{"formula": "amorphous SiO2 with 4.1 OH per nm²", "case": "reaction O-H* + Hf(NMe2)4 → O-Hf(NMe2)3* + HNMe2 (Hf(NMe2)4 = tetrakis(dimethylamido)hafnium) at a full inhibitor layer of bis(dimethylamino)dimethylsilane (bound by SiMe2(NMe2)2 + H* → SiC4H12N* + C2H7N; 2.1 per nm²), 1.45 nm² cell, gas at 10 Pa", "xc": "transition-state theory on optB88-vdW//r2SCAN+rVV10", "remark": "not checked against measurements; one patch of a glass that a learned potential made; the slab has a lower form; with estimated vibrations", "Arrhenius activation energy of the reaction from the adsorbed state (250 °C) [eV]": 0.53, "log10 of the rate constant of the reaction from the adsorbed state in s⁻¹ (250 °C)": 6.1, "log10 of the reverse rate constant in s⁻¹ (250 °C)": 4.0, "Arrhenius activation energy of desorption of the gaseous product (250 °C) [eV]": 0.37, "log10 of the rate constant of desorption of the gaseous product in s⁻¹ (250 °C)": 11.9, "log10 of the reaction probability per collision (250 °C)": -4.5}
{"formula": "amorphous Si3N4 film surface with NH2 and NH site densities of 4.3 and 4.3 nm⁻², respectively", "case": "reaction N-H* + PH2(tBu) → N-PH(tBu)* + H2 (PH2(tBu) = (tert-butyl)phosphine), 1.16 nm² periodic slab, gas held at 10 Pa", "xc": "transition-state theory on r2SCAN+rVV10", "remark": "this method missed its lab check on sticking probabilities; its edge-sharing tetrahedra may be unusually reactive; one patch of a glass that a learned potential made; the slab has a lower form; with estimated vibrations", "Arrhenius activation energy of the reaction from the adsorbed state (250 °C) [eV]": 2.23, "log10 of the prefactor of the reaction from the adsorbed state in s⁻¹ (250 °C)": 10.8, "log10 of the rate constant of the reaction from the adsorbed state in s⁻¹ (250 °C)": -10.7, "log10 of the reverse rate constant in s⁻¹ (250 °C)": -5.5, "log10 of the reaction probability per collision (250 °C)": -22.8}